Simulation summary

Formula & Symmetry & System & Functional & Remark & Result \\
\hline
MgIrZn₂(1 0 0) slab & I4/mmm & film 3.8 angstroms in thickness & MACE-MPA-0 (machine-learned potential) & - & surface energy 0.96 J/m² \\
SrPd₄Si₂ & P4₂/mnm & - & HSE06 & doubtful: it includes the strain energy of another functional's geometry & energy of formation -0.80 eV per atom \\
Si2Te2I & P-1 & sheet, 4 layers & rVV10 & - & electron affinity 3.83 eV \\
Sc₃RhZn₈ & Cm & neutral missing scandium atom (next to 1 Rh, 3 Sc and 12 Zn), 36-site supercell & HSE06 & - & density of states within about 0.4 eV of the Fermi level 0.345 states/eV per atom \\
Ni₂SeTe₂ & P1̄ & - & HSEsol & - & density of states within about 0.2 eV of the Fermi level 0.427 states/eV per atom \\
LaScO₃ & R3c & - & LDA & doubtful: the cell and its end members may not have kept one structure & energy of mixing from La2O3 and Sc2O3 in the R-3c structure -90.66 meV/atom \\
RhPd & - & (0001) film, about 9 Å thick ({0001} on the underlying hexagonal axes), with Au for the outermost Pd & r²SCAN & - & density of states within about 0.2 eV of the Fermi level 1.141 states/eV per atom \\
Ca2MgSe3 & Immm & (100) surface, 8.1 Å film & r²SCAN & - & ionization potential 4.82 eV \\
Fe₂CoGe & F4̄3m & copper-for-cobalt substitution, 12.5% Cu doping & PBEsol+DMFT & - & largest lasting moment of a d shell in the paramagnet 2.456 μB; largest instantaneous moment of a d shell 2.680 μB \\
HgInPSe(112̄0) slab & R3m & film 10.5 angstroms in thickness & PET-OMat-S (machine-learned potential) & - & surface energy 0.32 J/m² \\
La₈PtAs₃Te₄ & R3̄m & neutral missing arsenic atom, 32-site supercell & r²SCAN & - & density of states within about 0.4 eV of the Fermi level 0.657 states/eV per atom \\
Ti₃Zn₂O(0 0 1) slab & P4₁32 & film 8.4 angstroms in thickness & r²SCAN & - & density of states within about 0.2 eV of the Fermi level 0.773 states/eV per atom \\